compound	space group	system	functional	remark	defect formation energy relative to the lowest-energy P site at the Ti-rich limit where a native defect becomes spontaneous [eV]	defect formation energy relative to the lowest-energy P site at the Si-rich limit where a native defect becomes spontaneous [eV]	formation energy relative to the most stable P site, at the midpoint of the chemical potential range [eV]
TiSi2 (titanium disilicide)	Cmcm	additional atom of phosphorus, Si-site kick-out, with the displaced Si kept in the cell	r2SCAN meta-GGA	not checked against measurements	5.20	3.98	4.59